DFT results

Crystal	Space group	Theory	Remark	Result
KCuPuS3	Cmcm	r²SCAN shifted to the HSE06 gap	-	calculated excess of the optical onset over the energy gap 0.37 eV; E_onset (direct absorption, α = 10/μm) 1.77 eV; photovoltaic efficiency limit of a 0.5 μm film from direct optical transitions 21.7 %
Na2PaSb2Se6	C2/m	r²SCAN+rVV10 shifted to the HSE06 gap	-	calculated excess of the optical onset over the energy gap 0.13 eV; E_onset (direct absorption, α = 10/μm) 3.04 eV; direct absorption coefficient at 589 nm 0.64 per μm; photovoltaic efficiency limit of a 0.5 μm film from direct optical transitions 15.7 %
SrLa2Te4	Imma	r²SCAN+rVV10 shifted to the HSE06 gap	-	calculated excess of the optical onset over the energy gap 0.71 eV; E_onset (direct absorption, α = 10/μm) 2.46 eV; direct absorption coefficient at 589 nm 0.44 per μm; photovoltaic efficiency limit of a 0.5 μm film from direct optical transitions 15.4 %
Li4CoFeO6	P1	r²SCAN+U shifted to the HSE06 gap	-	calculated excess of the optical onset over the energy gap 0.13 eV; E_onset (direct absorption, α = 10/μm) 2.65 eV; direct absorption coefficient at 589 nm 0.63 per μm; photovoltaic efficiency limit of a 0.5 μm film from direct optical transitions 18.2 %
AgI-IV	-	r²SCAN+rVV10 shifted to the HSE06 gap	-	calculated excess of the optical onset over the energy gap 0.04 eV; E_onset (direct absorption, α = 10/μm) 3.76 eV; direct absorption coefficient at 589 nm 0.00 per μm; photovoltaic efficiency limit of a 0.5 μm film from direct optical transitions 13.1 %
C12H12O4	P21	r²SCAN+rVV10 shifted to the HSE06 gap	-	calculated excess of the optical onset over the energy gap 0.00 eV; E_onset (direct absorption, α = 10/μm) 2.98 eV; direct absorption coefficient at 589 nm 0.00 per μm; photovoltaic efficiency limit of a 0.5 μm film from direct optical transitions 6.9 %
YAlSe3	Pm	r²SCAN+rVV10 shifted to the HSE06 gap	-	calculated excess of the optical onset over the energy gap 0.04 eV; E_onset (direct absorption, α = 10/μm) 3.11 eV; direct absorption coefficient at 589 nm 0.00 per μm; photovoltaic efficiency limit of a 0.5 μm film from direct optical transitions 12.2 %
UHIBr	R3m	r²SCAN+rVV10 shifted to the HSE06 gap	-	calculated excess of the optical onset over the energy gap 0.03 eV; E_onset (direct absorption, α = 10/μm) 2.45 eV; direct absorption coefficient at 589 nm 0.00 per μm; photovoltaic efficiency limit of a 0.5 μm film from direct optical transitions 18.2 %
Ba4SnS5	I4	r²SCAN+rVV10 shifted to the HSE06 gap	-	calculated excess of the optical onset over the energy gap 0.63 eV; E_onset (direct absorption, α = 10/μm) 3.22 eV; direct absorption coefficient at 589 nm 0.00 per μm; photovoltaic efficiency limit of a 0.5 μm film from direct optical transitions 2.9 %
MgThN2	Pnma	r²SCAN shifted to the HSE06 gap	-	calculated excess of the optical onset over the energy gap 0.93 eV; E_onset (direct absorption, α = 10/μm) 3.11 eV; direct absorption coefficient at 589 nm 1.1 per μm; photovoltaic efficiency limit of a 0.5 μm film from direct optical transitions 16.8 %
Cs3KCu2P2	Pm	r²SCAN+rVV10 shifted to the HSE06 gap	-	calculated excess of the optical onset over the energy gap 0.20 eV; E_onset (direct absorption, α = 10/μm) 2.35 eV; direct absorption coefficient at 589 nm 3.0 per μm; photovoltaic efficiency limit of a 0.5 μm film from direct optical transitions 24.0 %
2H-SnS2	-	r²SCAN+rVV10 shifted to the HSE06 gap	-	calculated excess of the optical onset over the energy gap 0.45 eV; E_onset (direct absorption, α = 10/μm) 3.05 eV; direct absorption coefficient at 589 nm 0.00 per μm; photovoltaic efficiency limit of a 0.5 μm film from direct optical transitions 6.2 %
LiCeBr5	C2/c	r²SCAN+rVV10 shifted to the HSE06 gap	-	calculated excess of the optical onset over the energy gap 0.04 eV; E_onset (direct absorption, α = 10/μm) 2.51 eV; direct absorption coefficient at 589 nm 0.00 per μm; photovoltaic efficiency limit of a 0.5 μm film from direct optical transitions 16.1 %
NaMgP	P4/nmm	r²SCAN shifted to the HSE06 gap	-	calculated excess of the optical onset over the energy gap 0.02 eV; E_onset (direct absorption, α = 10/μm) 3.44 eV; direct absorption coefficient at 589 nm 0.00 per μm; photovoltaic efficiency limit of a 0.5 μm film from direct optical transitions 10.4 %
LiBaDyTe3	Cmcm	r²SCAN+rVV10 shifted to the HSE06 gap	4f levels left out	calculated excess of the optical onset over the energy gap 0.65 eV; E_onset (direct absorption, α = 10/μm) 3.01 eV; direct absorption coefficient at 589 nm 0.11 per μm; photovoltaic efficiency limit of a 0.5 μm film from direct optical transitions 13.0 %
RaCeCuS3	Cmcm	r²SCAN+rVV10 shifted to the HSE06 gap	-	calculated excess of the optical onset over the energy gap 0.76 eV; E_onset (direct absorption, α = 10/μm) 4.70 eV; direct absorption coefficient at 589 nm 0.00 per μm; photovoltaic efficiency limit of a 0.5 μm film from direct optical transitions 6.6 %
MgAs2Se4	C2/m	r²SCAN shifted to the HSE06 gap	-	calculated excess of the optical onset over the energy gap 0.25 eV; E_onset (direct absorption, α = 10/μm) 1.80 eV; direct absorption coefficient at 589 nm 18 per μm; photovoltaic efficiency limit of a 0.5 μm film from direct optical transitions 25.5 %
K2InNpBr8	P2/m	r²SCAN+rVV10 shifted to the HSE06 gap	-	calculated excess of the optical onset over the energy gap 0.25 eV; E_onset (direct absorption, α = 10/μm) 4.58 eV; direct absorption coefficient at 589 nm 0.00 per μm; photovoltaic efficiency limit of a 0.5 μm film from direct optical transitions 10.5 %
Nb2FeRuAs2	Pm	r²SCAN shifted to the HSE06 gap	-	calculated excess of the optical onset over the energy gap 0.99 eV; E_onset (direct absorption, α = 10/μm) 2.30 eV; direct absorption coefficient at 589 nm 1.5 per μm; photovoltaic efficiency limit of a 0.5 μm film from direct optical transitions 12.7 %
Sr2ZnAsP	Cmc21	r²SCAN+rVV10 shifted to the HSE06 gap	-	calculated excess of the optical onset over the energy gap 0.32 eV; E_onset (direct absorption, α = 10/μm) 2.40 eV; direct absorption coefficient at 589 nm 5.4 per μm; photovoltaic efficiency limit of a 0.5 μm film from direct optical transitions 24.6 %
Li4SrAs2	R-3m	r²SCAN shifted to the HSE06 gap	-	calculated excess of the optical onset over the energy gap 0.95 eV; E_onset (direct absorption, α = 10/μm) 2.68 eV; direct absorption coefficient at 589 nm 0.00 per μm; photovoltaic efficiency limit of a 0.5 μm film from direct optical transitions 9.0 %
Cs4PCl	R-3m	r²SCAN+rVV10 shifted to the HSE06 gap	-	calculated excess of the optical onset over the energy gap 0.44 eV; E_onset (direct absorption, α = 10/μm) 1.57 eV; direct absorption coefficient at 589 nm 40 per μm; photovoltaic efficiency limit of a 0.5 μm film from direct optical transitions 11.1 %
BaSr3Mo4O12	P4/nmm	r²SCAN+U shifted to the HSE06 gap	-	calculated excess of the optical onset over the energy gap 0.37 eV; E_onset (direct absorption, α = 10/μm) 1.22 eV; direct absorption coefficient at 589 nm 15 per μm; photovoltaic efficiency limit of a 0.5 μm film from direct optical transitions 19.4 %
ScInSe2	R-3m	r²SCAN+rVV10 shifted to the HSE06 gap	-	calculated excess of the optical onset over the energy gap 1.44 eV; E_onset (direct absorption, α = 10/μm) 2.38 eV; direct absorption coefficient at 589 nm 1.9 per μm; photovoltaic efficiency limit of a 0.5 μm film from direct optical transitions 3.1 %